Simulation summary

Crystal  Space group  Case  Functional  Remark  Surface energy per unit area [J/m²]
TaMoNiB2  Imm2, no. 44  (011) surface, no spin  r2SCAN meta-GGA  -  3.55
NaPbMgInSe4  Imma  (010) surface  r2SCAN meta-GGA  -  0.35
BaAu2Ga2  I4/mmm, no. 139  (116) surface  r2SCAN+rVV10  -  0.95
PdB5P7O26  P2  (171) surface  r2SCAN meta-GGA  may be polar  0.88